compound; space group; functional; calculated electronic band gap [eV]
Ru3Ga; Fm-3m; LDA; 0.00